{"formula": "cubic ZnSnF₆", "sg": "Fm3̄m, no. 225", "xc": "MS1", "computed band gap [eV]": 3.94}
{"formula": "Fe4HfSi3", "sg": "P4/mmm", "case": "-2% biaxial strain in the (001) plane", "xc": "DFT (PBEsol)", "remark": "without LO-TO splitting", "ω_max(Γ) [cm^-1]": 438}
{"formula": "HfZnGa2", "sg": "P4/mmm", "xc": "DFT (PBEsol)", "elastic constant C13 [GPa]": 71.06, "elastic constant C33 [GPa]": 218.4, "elastic constant C44 [GPa]": 67.36, "unscreened plasma energy averaged over polarisation directions [eV]": 6.323, "ab-plane unscreened plasma frequency [eV]": 6.224, "ħω_p,c [eV]": 6.517}
{"formula": "cubic Mg₃SnO", "sg": "Pm3̄m, no. 221", "xc": "DFT-LDA", "remark": "without LO-TO splitting", "ω_max(Γ) [cm^-1]": 337}